Simulation summary

In3Al2As3Sb2 (space group R3m), +1.5% biaxial strain in the (10-10) plane
functional: LDA
calculated bandgap energy: 0.00 eV

KGaTe2 (space group I4/mcm)
functional: HSE06
remark: without LO-TO splitting
ω_max(Γ): 230 cm⁻¹

In2Ga2P3Sb (space group Cmm2)
functional: PET-OMat-S (machine-learned potential)
bulk modulus B: 57 GPa

Ba2SrO3 (space group P-3m1)
functional: PET-OMAD-S (machine-learned potential)
elastic stiffness c44: 45.46 GPa
ν (Hill average): 0.270
longitudinal wave speed cL in a polycrystal: 4.729 km s⁻¹
S-wave velocity of the polycrystalline material: 2.657 km s⁻¹
elastic-constant Debye temperature TD: 327.1 K

MgLaNi2Bi2 (space group P-3m1)
functional: SCAN
remark: doubtful: it includes the strain energy of another functional's geometry
ΔHf: -0.44 eV/atom

LiYRhSb (space group F-43m)
functional: optB88-vdW
remark: without LO-TO splitting
ω_max(Γ): 318 cm⁻¹

Ga3AlP4 (space group P-43m)
functional: HSE06
calculated minimum vertical band gap: 2.330 eV

RhPdCuAl (space group F-43m), +3% biaxial strain in the (111) plane
functional: mBEEF
cell volume per atom: 13.6 Å^3/atom

R-Nb2O5, -2% uniaxial strain along [010]
functional: PBEsol
strain energy per atom: 3.989 meV atom⁻¹
applied uniaxial stress (σ > 0 for tension): -4.493 GPa

LaPt2Al2B (space group P4/mmm)
functional: MACE-MPA-0 (machine-learned potential)
ΔHf: -0.72 eV/atom

Sr2Pd3Ge (space group R-3m)
functional: SevenNet-l3i5 (machine-learned potential)
remark: without LO-TO splitting
ω_max(Γ): 181 cm⁻¹

ZnPbPAs (space group R3m)
functional: r2SCAN
electronic density of states near the Fermi level (within about 0.2 eV): 0.059 states/eV per atom